According to r2SCAN, Ca₂PdAu₃In₂ (P3m1) (+2% biaxial strain in the (0001) plane, other dimensions held) has an average DOS within approximately ±0.2 eV of the Fermi level of 0.457 states/eV per atom and a mean in-plane stress (negative in compression) of 3.495 GPa. At the PBEsol level, Ag2HgGeTe2S2 (C2) shows an a of 8.423 Å, a lattice parameter b of 11.71 Å, a lattice parameter c of 5.922 Å, a D_calc of 6.300 g/cm^3, a ⟨dNN⟩ of 2.463 Å and a β (conventional cell) of 133.2 deg. At the PBEsol level, Hf₃TiP₄ (P-6m2) shows an average DOS within approximately ±0.4 eV of the Fermi level of 0.302 states/eV per atom. According to PBEsol, FeCSi (C2/m) (spins alternating (010) planes) has a largest local spin magnetic moment μ_spin of 0.583 μB and an energy relative to the ferromagnetically initialized state of -16.66 meV per Fe atom.